First-principles data

At the HSE06 on r2SCAN+rVV10 geometries level, a free-standing (011) slab of polar orthorhombic (Pca21) Hf0.5Zr0.5O2 with 8 cation layers (polar axis c, Hf and Zr in alternate planes, with 1 × (O²⁻ added on the positive face and O²⁻ taken off on the negative face) per 37 Å² cell) (remark: not checked against measurements; it may have no barrier to the lower form; only metastable) shows a vacuum level offset ΔE_vac (positive polar face minus negative polar face) of 1.60 eV.

At the r2SCAN on r2SCAN+rVV10 geometries level, a free-standing (101) slab of polar orthorhombic (Pca21) ZrO2 with 8 cation layers (c as the polar axis, each termination takes up 1 HCl per cell of area 37 Å², terminations named for their as-cleaved polarity) (remark: not checked against measurements; the film left that phase as it relaxed, and what it became depends on the search; sensitive to the arrangement of H) shows a vacuum level offset ΔE_vac (positive polar face minus negative polar face) of 0.79 eV.

According to PBEsol on r2SCAN+rVV10 geometries, a free-standing (111) slab of polar orthorhombic (Pca21) HfO2 with 5 cation layers (polar axis [001], H2O-covered surfaces (4 H2O/45 Å² each)) (remark: not checked against measurements; some molecules are loosely bound and turn easily; sensitive to the arrangement of H) has a vacuum level offset ΔE_vac (positive polar face minus negative polar face) of -1.53 eV.